DFT results

## reaction Cu(hfac)(vtms)(g) + 2 Al(C2H5)3(g) → CuAl(s) + Al(C2H5)2(hfac)(g) + vtms(g) + 2 C2H4(g) + 2 C2H6(g), hfac: hexafluoroacetylacetonate, vtms: vinyltrimethylsilane, SiC5H12
ωB97M-V with measured sublimation enthalpies and rev-vdW-DF2's formation energy of the solid results
remark: this method missed its lab check
heat of reaction at 298 K (ΔH): -2.19 eV

## reaction 1/2 [NiCl2]2(g) → Ni(s) + Cl2(g)
ωB97M(2) with measured sublimation enthalpies results
remark: the same calculation in ωB97M-V missed its lab check
heat of reaction at 298 K (ΔH): 1.63 eV

## reaction Ti(C6H6)2(g) + 2 SiH4(g) → TiSi2(s) + C6H6(g) + 3 C2H4(g) + H2(g)
ωB97M(2) with measured sublimation enthalpies and rev-vdW-DF2's formation energy of the solid results
remark: the same calculation in ωB97M-V missed its lab check
heat of reaction at 298 K (ΔH): -1.29 eV

## the reaction MoO2Cl2(g) + 5/2 SiH4(g) → MoSi2(s) + 1/2 SiCl4(g) + 3 H2(g) + 2 H2O(g)
ωB97M-V with measured sublimation enthalpies and rev-vdW-DF2's formation energy of the solid results
remark: this method missed its lab check
heat of reaction at 298 K (ΔH): -4.54 eV